Calculated properties

tetragonal titanium trialuminide [I4/mmm], He_i migration, fastest in-plane direction within (001), 1 bar He, dilute limit, no compound formation; PBEsol + harmonic transition-state theory on rescaled r²SCAN geometries and vibrations (remark: not checked against measurements); common logarithm of the permeability coefficient in atoms per metre per second at 100 °C -36.8; common logarithm of the permeability coefficient in atoms per metre per second at 400 °C -12.7; common logarithm of the permeability coefficient in atoms per metre per second at 800 °C -1.5
AuAl2 [Fm-3m], Br migration by the interstitial mechanism, under 1 bar of Br2, as if the solution stayed dilute and no compound formed; r²SCAN + harmonic transition-state theory (remark: not checked against measurements; the lowest interstitial has a host atom off its site, which may take a high barrier to reach; in the undisturbed crystal it would dissolve less, bind to vacancies much more strongly and perhaps move faster; the barrier differs much at the rougher settings that chose the path; reaching this path from the most stable site may cost more); common logarithm of the permeability coefficient in atoms per metre per second at 100 °C -33.0; common logarithm of the permeability coefficient in atoms per metre per second at 400 °C -10.4; common logarithm of the permeability coefficient in atoms per metre per second at 800 °C 0.1